Computed values

Calculations on Sr10Ca [C2/m] with r2SCAN yield a D(E$_{F}$) of 0.69 per eV per atom.
With r2SCAN, we obtain for Ga1 Nb2 Pt1 [Pmmm, No. 47] a cell volume per atom of 16.2 Å³/atom.
Calculations on Ba2BiAlSe5 [Cmc21] with r²SCAN+rVV10 yield an unsigned quadrupole coupling constant (QCC) of Al of 4.92 MHz and an Al NQR frequency ν$_{NQR}$ (highest line) of 1.43 MHz.
With r²SCAN+U, we obtain for KMg4Mn6O15 [Im-3m] an optical absorption per unit volume of a small spherical particle in water between 400 and 700 nm of 5.3 μm²/μm³ and an optical absorption per unit volume of a small spherical particle in water between 700 and 1350 nm of 20 μm²/μm³.
With r²SCAN+rVV10, we obtain for Ce2 Cs2 S6 Y1 [C2/m, No. 12] an enthalpy of formation of -2.12 eV atom⁻¹.
With r2SCAN, we obtain for As5 Fe1 Ti10 [I422, No. 97] a net magnetic moment μ of 0.00 μ_B/atom.
Calculations on H1 Li1 O8 P2 V1 [P2$_{1}$, No. 4] with r²SCAN+U yield an E$_{hull}$ of 22 meV/atom and a density ρ of 3.06 g/cm³.
Calculations on B2 Ca1 H8 O8 [P-1, No. 2] with r²SCAN+rVV10 yield an electron m* at 14° relative to [1−1−1] of 0.51 m₀, an electron m* at 5° relative to [11−1] of 0.55 m₀ and an electron m* at 16° relative to [101] of 0.57 m₀.
With r2SCAN, we obtain for Sc3Ag2In4 [C2/m] a D(E$_{F}$) of 0.50 per eV per atom.
Calculations on N2 Pa1 Pu1 Se1 [I4mm, No. 107] with r2SCAN yield a m$_{e}$* (DOS) of 1.3 m₀, an electron effective density of states (Nc) at 300 K of 3.6e+19 per cm³, a separation between the lowest conduction band and the next one of the same spin of 0.18 eV, a separation between E$_{c}$↑ and E$_{c}$↓ of 0.26 eV, a hole mass of 20 m₀ and a hole DOS mass m$_{dh}$ of 21 m₀.
With r²SCAN+rVV10, we obtain for C$_{16}$H$_{18}$BrNO$_{2}$ [P2$_{1}$, No. 4] a hole mass along the b-axis of 8.9 m₀.
Calculations on B4 Mn2 W1 [Immm, No. 71] with r2SCAN yield a R(450 nm) of 52 %, a R(550 nm) of 54 %, a R(633 nm) of 54 % and a R(650 nm) of 54 %.
Calculations on Nb8 Ru1 [I4/mmm, No. 139] with r2SCAN yield an enthalpy of formation of -0.13 eV atom⁻¹.
With r2SCAN, we obtain for C2H5N11O2 [P-1] an E$_{g}$ (r2SCAN, no SOC) of 2.20 eV.
With r2SCAN, we obtain for ScMn3Rh4 [Im-3m] a net magnetic moment μ of 1.62 μ_B/atom.
With r²SCAN shifted to the HSE06 gap, we obtain for I6 K2 O18 Pt1 [R-3, No. 148] an index of refraction at 589 nm for light polarized perpendicular to the c-axis of 2.12 and a n (E ∥ c, λ = 589 nm) of 2.17.